Calculated properties

double perovskite Ba2YSbO6 in Fm-3m, cubic
functional: derived from HSE06 and from the Bethe-Salpeter equation (on r2SCAN's bands)
photon energy of the lowest singlet exciton, which lies its binding energy below the least direct gap in HSE06: 5.27 eV

rhombohedral Cs2Mg(TeO3)2 in R-3m, rhombohedral
functional: derived from HSE06 and from the Bethe-Salpeter equation (on r2SCAN's bands)
photon energy of the lowest singlet exciton, which lies its binding energy below the least direct gap in HSE06: 3.73 eV